At the r²SCAN+SOC level, electrons in CsHS2O6F2 (C2/c) shows a thermoelectric power at room temperature and a carrier density of 1e+18 cm⁻³ of -422 uV/K, a thermoelectric power at room temperature and a carrier density of 1e+19 cm⁻³ of -230 uV/K and a thermoelectric power at room temperature and a carrier density of 1e+20 cm⁻³ of -77 uV/K.